Rh7Ag (Fm-3m) was studied in BLYP, where its electronic density of states near the Fermi level (within about 0.2 eV) equals 1.761 states/eV per atom.

Fe2Co2Al3Si (P4/mmm) (P4/mmm order with 8% unlike pairs) was studied in DFT-PBEsol, where its net spin moment equals 0.11 Bohr magnetons per atom.

ZrHf3N4 (Cmmm) was studied in hybrid DFT (HSE06), where its computed electronic band gap equals 0.00 eV.

Ca<sub>2</sub>FeRh<sub>3</sub> (R-3m) was studied in N12 (remark: not the ground state), where its net spin moment equals 0.00 Bohr magnetons per atom.

C20H16Br4FeS8Se8 (P-1) was studied in rVV10, where its atomic volume equals 15.6 Å^3/atom.

Within hybrid DFT (HSE06), Fe<sub>3</sub>RhTa<sub>4</sub> (P4/mmm) (+2.25% [100]/[001] shear strain) is found to have a net spin moment of 0.66 Bohr magnetons per atom.

Rb2CaSe2O8 (R-3m) (-1.5% biaxial strain in the (0001) plane) was studied in HSE06+BSE, where its E<sub>b</sub>^exc of the direct-exciton ground state equals 1.739 eV and its 589 nm refractive index with excitonic contributions included equals 1.751.

AgCuGeTe<sub>4</sub>Zn (I-4) was studied in DFT (r2SCAN), where its lattice constant a equals 6.129 Å, its length of lattice vector c equals 12.29 Å, its crystallographic density D<sub>x</sub> equals 5.901 g/cc, its ⟨d<sub>NN</sub>⟩ equals 2.606 Å, its minimum first-shell distance around Cu equals 2.556 Å and its longest Cu–neighbour distance in the first coordination sphere equals 2.556 Å.